Q: What does LDA give for Mn4Al11 [#2] (biaxial ε∥ = +1.2%, (100) plane)?
A: The largest spin moment on one atom is 1.025 μB.

Q: What does PBE give for VMn4Si2 [#102]?
A: The largest spin moment on one atom is 1.300 μB.

Task: estimate the r2SCAN result for a sheet of CoCl2 (+1.2% in-plane biaxial strain).
Answer: largest spin moment on one atom 2.614 μB, energy relative to the unstrained cell 1.936 meV/atom and mean in-plane stress, positive in tension 0.693 N/m

Q: What does PBE give for CaNiO2 [#166]?
A: The largest spin moment on one atom is 1.556 μB and the hole mass (harmonic mean over directions) is 0.999 m_e.